First-principles data

Calculations on Cl on O's site in amorphous In-Zn oxide (In:Zn = 5:1) with HISS (remark: a learned potential made the glass; not checked against measurements; the sites that gave a value needn't be typical; some of the neutral vacancies are shallow in r2SCAN, and may ionise in a larger cell) yield a standard deviation over sites of the Fermi level, counted upwards from the conduction band minimum, at which the ion takes two electrons and parts into a neutral O vacancy and a distant ion (charge +1) of 0.59 eV.